r²SCAN+rVV10 shifted to the HSE06 gap predicts that monoclinic Br4I2NpRb2 in C2/m, No. 12 has a n (E ∥ b, λ = 589 nm) of 1.89, a n at 589 nm along the indicatrix axis 6° from the crystallographic c axis of 1.90 and a refractive index at 589 nm nearly parallel to a* of 1.98.